We ran PBE on neutral antisite tantalum on the niobium sublattice (Ta_Nb) (next to 2 As and 4 P) in TaNb3AsP3 (No. 25) (32 atoms per supercell) and found that its density of states within about 0.4 eV of the Fermi energy is 0.250 states/eV per atom.
We ran LDA on Pt4Ag4Mg3Pb (No. 25) and found that its density of states within about 0.4 eV of the Fermi energy is 0.369 states/eV per atom.
We ran SCAN on titanium-site tungsten (W_Ti) in rock salt titanium carbide (1/16 substitution) and found that its density of states within about 0.4 eV of the Fermi energy is 0.189 states/eV per atom.
When copper-site gold (Au_Cu) in MoIrCuAl6 (No. 8) (1/4 substitution) is calculated with r2SCAN, the density of states within about 0.4 eV of the Fermi energy is 0.425 states/eV per atom.
We ran PBE on nitrogen-site carbon (C_N) in calcium diazenide (No. 139) (6.25% C-doped) and found that its density of states within about 0.4 eV of the Fermi energy is 0.455 states/eV per atom.
When nickel-site iron (Fe_Ni) in nickel disilicide (No. 225) (1/16 substitution) is calculated with AM05 (remark: doubtful), the density of states within about 0.4 eV of the Fermi energy is 0.292 states/eV per atom.
We ran r²SCAN+D4+SOC on S substituting for Sb (site 1 of 2) in In3PSb2 (P3m1) (1 in 8) and found that its density of states within about 0.4 eV of the Fermi energy is 0.122 states/eV per atom.
When W substituting for Ta in TaPbSe2 (P-6m2) (11.1% W) is calculated with PBEsol (remark: doubtful), the density of states within about 0.4 eV of the Fermi energy is 0.317 states/eV per atom.